Calculated properties

crystal & space group & theory & remark & result & lab value \\
\hline
rocksalt yttrium monosulphide & - & r²SCAN with spin–orbit coupling & not checked against measurements & λe-ph 0.712; transport e-ph coupling strength λtr 1.01; logarithmically averaged phonon energy ħω_log 14.6 meV & - \\
CaCu4In intermetallic & F-43m & DFT (r2SCAN) & not checked against measurements & λe-ph 0.348; transport e-ph coupling strength λtr 0.345; logarithmically averaged phonon energy ħω_log 14.2 meV & - \\
yttrium rhodium silicide YRh2Si2 & I4/mmm & DFT-PBEsol & not checked against measurements & λe-ph 0.295; a-axis transport EPC constant 0.313; transport electron-phonon coupling constant λtr along c 0.296; logarithmically averaged phonon energy ħω_log 23.2 meV & - \\
Mo3B2 & P4/mbm & DFT-PBEsol & not checked against measurements & λe-ph 0.617; a-axis transport EPC constant 0.616; transport electron-phonon coupling constant λtr along c 0.652; logarithmically averaged phonon energy ħω_log 26.7 meV & - \\
Li2AgSn & F-43m & RPBE & not checked against measurements & λe-ph 0.390; transport e-ph coupling strength λtr 0.374; logarithmically averaged phonon energy ħω_log 11.5 meV & - \\
Ni2ZrAl intermetallic & Fm-3m & RPBE & not checked against measurements; the lattice has imaginary phonons at 295 K in one or more functionals & λe-ph 1.05; transport e-ph coupling strength λtr 1.03; logarithmically averaged phonon energy ħω_log 6.70 meV & - \\
Ru2B3 & P63/mmc & DFT-PBEsol & not checked against measurements & λe-ph 0.127; a-axis transport EPC constant 0.120; transport electron-phonon coupling constant λtr along c 0.163; logarithmically averaged phonon energy ħω_log 35.9 meV & - \\
CrB-type tantalum monoboride & - & DFT (r2SCAN) & not checked against measurements & λe-ph 0.253; a-axis transport EPC constant 0.246; b-axis transport EPC constant 0.254; transport electron-phonon coupling constant λtr along c 0.247; logarithmically averaged phonon energy ħω_log 29.2 meV & - \\
hcp rhenium & P63/mmc & r²SCAN with spin–orbit coupling & not checked against measurements; the phonons aren't converged; the lattice has imaginary phonons at 295 K in one or more functionals & λe-ph 0.565; a-axis transport EPC constant 0.541; transport electron-phonon coupling constant λtr along c 0.550; logarithmically averaged phonon energy ħω_log 16.1 meV & electron–phonon coupling constant = 0.46 (by McMillan's formula) \\
FeB-type hafnium monosilicide & - & DFT (r2SCAN) & not checked against measurements & λe-ph 0.145; a-axis transport EPC constant 0.145; b-axis transport EPC constant 0.147; transport electron-phonon coupling constant λtr along c 0.141; logarithmically averaged phonon energy ħω_log 20.7 meV & - \\
D022 Ga3Hf & I4/mmm & DFT (r2SCAN) & not checked against measurements & λe-ph 0.298; a-axis transport EPC constant 0.319; transport electron-phonon coupling constant λtr along c 0.290; logarithmically averaged phonon energy ħω_log 14.3 meV & - \\
MgIn intermetallic & P4/mmm & DFT (r2SCAN) & not checked against measurements & λe-ph 0.488; a-axis transport EPC constant 0.426; transport electron-phonon coupling constant λtr along c 0.442; logarithmically averaged phonon energy ħω_log 10.7 meV & - \\
magnesium palladium phosphide MgPd5P & P4/mmm & r²SCAN with spin–orbit coupling & not checked against measurements & λe-ph 0.174; a-axis transport EPC constant 0.178; transport electron-phonon coupling constant λtr along c 0.172; logarithmically averaged phonon energy ħω_log 16.4 meV & - \\
W5Si3 & I4/mcm & DFT-PBEsol & not checked against measurements & λe-ph 0.593; a-axis transport EPC constant 0.568; transport electron-phonon coupling constant λtr along c 0.605; logarithmically averaged phonon energy ħω_log 16.2 meV & - \\